First-principles data

Compound	Space group	Functional	Real part of the dielectric function at 633 nm	ε″(633 nm)
CrFeRh	I4mm	r2SCAN meta-GGA	-6.1	39
CaLaCu2	P63/mmc	r2SCAN meta-GGA	-6.9	12